Formula  System  Method  Remark  Result
gaseous Cu(PH3)⁻  singlet, in loosely held pieces, anion of: (phosphine)copper  ωB97X-D3(BJ)  -  Cu partial atomic charge (Hirshfeld) -0.86 e
gaseous CuCp(CO)⁻  doublet, anion of: carbonyl(cyclopentadienyl)copper  ωB97X-D3(BJ)  the ion is at best metastable  Cu partial atomic charge (Hirshfeld) 0.27 e; q_Hirshfeld(Cp) -0.70 e; Hirshfeld fragment charge of CO -0.57 e; integrated spin density on the Cu atom (Hirshfeld partitioning) 0.18; Hirshfeld spin population of the cyclopentadienyl (Cp) group 0.04; unpaired spin population on the carbon monoxide ligand from Hirshfeld analysis 0.78
gaseous Cu(PMe3)  name: (trimethylphosphine)copper  ωB97X-D3(BJ)  -  Cu partial atomic charge (Hirshfeld) -0.20 e; Hirshfeld charge on the trimethylphosphine ligand 0.20 e; integrated spin density on the Cu atom (Hirshfeld partitioning) 0.88; sum of Hirshfeld atomic spin populations over the PMe3 ligand 0.13
gaseous Cu(dmap)⁻  doublet, anion of: (1-dimethylamino-2-propoxo)copper  ωB97X-D3(BJ)  -  Cu partial atomic charge (Hirshfeld) -0.31 e; Hirshfeld charge on the 1-dimethylamino-2-propoxo ligand -0.69 e; integrated spin density on the Cu atom (Hirshfeld partitioning) 0.86; Hirshfeld spin population on the 1-dimethylamino-2-propoxo ligand 0.14
gaseous Cu(OAc)2  name: bis(acetato)copper  ωB97X-D3(BJ)  -  Cu partial atomic charge (Hirshfeld) 0.68 e; Hirshfeld charge on each acetato ligand -0.34 e; integrated spin density on the Cu atom (Hirshfeld partitioning) 0.67; Hirshfeld spin population on each acetato ligand 0.16
gaseous Cu(acac)(N2)  name: (acetylacetonato)(dinitrogen)copper  ωB97X-D3(BJ)  -  Cu partial atomic charge (Hirshfeld) 0.42 e; Hirshfeld charge on the 2,4-pentanedionato ligand -0.43 e; Hirshfeld charge on the dinitrogen ligand 0.02 e
gaseous CuEt⁺  doublet, cation of: ethylcopper  ωB97X-D3(BJ)  -  Cu partial atomic charge (Hirshfeld) 0.74 e; sum of Hirshfeld atomic charges over the CH2CH3 ligand 0.26 e; integrated spin density on the Cu atom (Hirshfeld partitioning) 0.34; Hirshfeld spin pop. on Et 0.66
gaseous Cu(NHMe)⁻  doublet, anion of: (methylamido)copper  ωB97X-D3(BJ)  -  Cu partial atomic charge (Hirshfeld) -0.42 e; Hirshfeld charge on the methylamido ligand -0.58 e; integrated spin density on the Cu atom (Hirshfeld partitioning) 0.91; Hirshfeld spin population on the methylamido ligand 0.09